DFT results

Within hybrid DFT (HSE06), the (0001) surface of Pt3Cu2 in R-3m (10.8 Å film) is found to have a mean density of states in a window of roughly ±0.2 eV centred on E_F of 0.311 states/eV per atom.

Neutral Cu on the Pt site in AlCu2Pt in P4/mmm, #123 (32-atom cell) was studied in DFT (r2SCAN), where its mean outward displacement of first-shell atoms from the defect site equals -0.023 Å and its largest atomic shift in the host crystal equals 0.039 Å.